Calculated properties

Q: What does r2SCAN ΔSCF on r2SCAN+rVV10 geometries give for a C atom (in C6H16NSi; bonded to H, N and 2 C; one of 2 alike) of reacted SiH3(NiPr2) (split into C6H16NSi (on O) and H (on Si)) on dried amorphous SiO2 substrate with exposed, strained silicon sites and 1.4 × 10¹⁴ free OH groups per cm² (at a coverage of 0.69/nm²) (remark: its lab check passed, but had no case like this; one small patch, and a learned potential made the glass; the surface is metastable, as it has a lower form; other products may be lower)?
A: The C 1s core-electron binding energy (CEBE) from the adsorbate-free substrate's vacuum level on a scale anchored to one measured line is 291.20 eV.